Task: estimate the r2SCAN+rVV10, from the Fermi surface result for AlNiSi₂ [R3̄m].
Answer: directionally averaged Drude plasma energy 4.12 eV

Q: What does r²SCAN give for Nb₂BaO₅ [Pmma]?
A: The ΔE_f is -2.98 eV per atom.

Q: What does at 0 K, r2SCAN give for WZn₃N₄ [Pmn2₁]?
A: The maximum r_ij^S is 1.83 pm/V, the constant-strain EO figure of merit n³r in the most favorable direction is 31.2 pm/V and the maximum clamped n³r/ε (ε along the applied field) is 2.33 pm/V.

Task: estimate the HSE result for M-niobium pentoxide [I4/mmm].
Answer: calculated E_g (direct) 3.28 eV
Experimentally, Nb2O5 (orthorhombic, Pbam) has a band gap of 3.5 eV.

Q: What does r²SCAN give for Bi₂RuTi₆ [P6̄2m]?
A: The ΔE_f is -0.24 eV per atom.

Task: estimate the HSE result for tin(II) carbonate [R3m].
Answer: calculated band-gap energy 4.25 eV

Task: estimate the r2SCAN+rVV10, for the best-conducting or the mean polarisation result for NbSnS₂ [P6₃/mmc].
Answer: lowest plasmon energy (best-conducting or mean polarization) 4.00 eV

Q: What does r²SCAN give for LaCo2Ge2 [I4/mmm]?
A: The volume per atom is 17.3 Å3/atom.

Task: estimate the an independent-particle absorption spectrum (r2SCAN, shifted to HSE06's gap) result for HfAc₂CaS₆ [P2₁/c].
Answer: birefringence (λ = 589 nm) 0.057, index of refraction at 589 nm 2.57 and calculated absorption onset relative to the band gap 0.16 eV

Q: What does r2SCAN+rVV10 give for La₄PbI₅ [C2/m]?
A: The density is 5.84 g/cc, the energy above the convex hull of competing phases is 28 meV per atom, the cohesive energy is 4.15 eV per atom and the total density of states (TDOS) at E_F is 0.55 per eV per atom.

Task: estimate the an independent-particle absorption spectrum (r2SCAN+rVV10, shifted to HSE06's gap) result for α-lithium boron nitride.
Answer: electronic contribution to the relative permittivity at the independent-particle level 3.69, Abbe's number 28.4, polarization anisotropy of the absorption onset 0.35 eV and calculated absorption onset relative to the band gap 0.55 eV

Q: What does r²SCAN give for Tb2AgZn [P4/mmm]?
A: The volume per atom is 23.1 Å3/atom.

Q: What does r²SCAN give for Cs2LiInF6 [Fm-3m]?
A: The density is 5.08 g/cc, the energy above the convex hull of competing phases is 24 meV per atom and the cohesive energy is 4.06 eV per atom.

Task: estimate the r²SCAN result for NbHfInN₄ [Ima2].
Answer: density 7.94 g/cc, energy above the convex hull of competing phases -6 meV per atom and cohesive energy 5.98 eV per atom

Task: estimate the r²SCAN result for Ir₃Si [I4/mcm].
Answer: photon-energy span of the hyperbolic band 0.00 eV, chroma 3, lightness L* 80, CIELAB red–green component 3, colour coordinate b* -2 and lowest principal plasma energy 2.50 eV

Task: estimate the PBEsol, Reuss's bound at 300 K result for Bi₂NdLi₃ [P3̄m1].
Answer: bulk modulus in the Reuss approximation at 300 K calculated with the PBEsol functional 38 GPa

Q: What does r²SCAN give for rock-salt LiCl [Fm-3m]?
A: The density is 2.11 g/cc, the energy above the convex hull of competing phases is -2017 meV per atom and the cohesive energy is 3.51 eV per atom.
Experiment gives it a density of 2.07 g/cm³ (theoretical density) and a cohesive energy of 682 kJ/mol (heats of formation).

Q: What does r²SCAN give for KIrS₂O₈ [C2/m]?
A: The density is 4.31 g/cc, the energy above the convex hull of competing phases is -12 meV per atom and the cohesive energy is 4.47 eV per atom.

Q: What does r2SCAN+rVV10 give for SnCrRbSe₄ [Pm]?
A: The density is 4.70 g/cc, the energy above the convex hull of competing phases is -1 meV per atom and the cohesive energy is 3.57 eV per atom.

Q: What does r²SCAN give for CaGaAl [Pnma] (wavelength: 260, thickness: 10)?
A: The lowest principal plasma energy is 2.10 eV, the E_p,mid/E_p,max of the three principal plasma energies is 0.94, the reflectance (260 nm) is 61 %, the localized surface plasmon resonance quality factor −ε_1/ε_2 at 260 nm is 1.07, the lightness L* is 81 and the CIELAB red–green component is -2.

Q: What does r2SCAN, of the electrons alone, at long wavelengths give for Nb₃Ba₂KO₁₀ [Cmcm]?
A: The refr. index is 2.070 and the double refraction is 0.222.

Task: estimate the r²SCAN result for Al₁₆Co₇Li₆ [Fm3̄m].
Answer: net magnetization 0.00 μ_B/atom

Task: estimate the r²SCAN result for ZnTl₂F₄ [I4/mmm].
Answer: electronic part of the relative permittivity (ε_el) 3.40, wavenumber of the softest optical phonon 35 cm-1 and maximum zone-center phonon frequency with LO-TO splitting 420 cm-1

Q: What does r²SCAN give for AgPdH [P4/mmm]?
A: The density is 10.30 g/cc, the energy above the convex hull of competing phases is 13 meV per atom, the cohesive energy is 3.18 eV per atom and the total density of states (TDOS) at E_F is 0.15 per eV per atom.